Simulation summary

crystal & symmetry & functional & formation energy per atom [eV atom⁻¹] \\
\hline
V3FeMn2Ge2N2 & Fmm2 & SevenNet-0 (machine-learned potential) & -0.51 \\
SrCuInS₃ & Cmcm, No. 63 & GGA-PBEsol & -1.01 \\
W5S7Se3 & Cm & rVV10 & -0.77 \\
Ga4PSb3 & P-43m & PET-OMat-S (machine-learned potential) & -0.17 \\